Computed values

| formula | space group | method | atomic volume [Å³ per atom] |
|---|---|---|---|
| La2ZrO5 (lanthanum zirconium oxide) | #11 | DFT (r2SCAN) | 15.7 |
| Hf1 P2 Se7 | #1 | r²SCAN+rVV10 | 27.5 |
| LiGa2VN4 (lithium gallium vanadium nitride) | #31 | DFT (r2SCAN) | 11.2 |
| Cu2PtSi | Pmmn | DFT (r2SCAN) | 12.6 |